At the DFT (PBEsol) level, the Cr2GaC MAX phase (10-10) surface shows a surface energy of 2.00 J/m².